Computed values

## Zr4MoN5 (R-3m)
r²SCAN results
density of states within about 0.2 eV of the Fermi level: 0.446 states/eV per atom

## LaScCu2Ni2 (P-3m1)
HSE results
density of states within about 0.2 eV of the Fermi level: 0.390 states/eV per atom

## TiCoNi2 (P4/mmm), -2% equibiaxial strain in (001)
GGA-PBEsol results
density of states within about 0.2 eV of the Fermi level: 0.719 states/eV per atom
mean Fermi velocity: 2.213 10⁵ m/s
spin polarisation near the Fermi level: -51.14 %
largest spin moment on one atom: 0.466 μB
magnetocrystalline anisotropy (positive for an easy axis): 0.004 meV/atom
magnetocrystalline anisotropy per volume (positive for an easy axis): 0.058 MJ/m³

## Fe2Pt5Zn (I4/mmm), in the unit cell of Fe2Ni5Zn
GGA-PBEsol results
density of states within about 0.2 eV of the Fermi level: 0.798 states/eV per atom
spin polarisation near the Fermi level: 19.87 %
largest spin moment on one atom: 1.652 μB